DFT results

Compound & Space group & Method & Magnetic moment [μB per atom] \\
\hline
Cu$_{3}$K$_{8}$O$_{8}$ & P$\bar{1}$ & r²SCAN & 0.00 \\
Br$_{6}$Na$_{2}$S & R$\bar{3}$ & r2SCAN+rVV10 & 0.00 \\
Ag$_{2}$F$_{6}$Mn & P4$_{2}$/mnm & GGA-PBE & 0.33 \\
CsF$_{3}$Tl & Fm$\bar{3}$m & HSE06 & 0.00 \\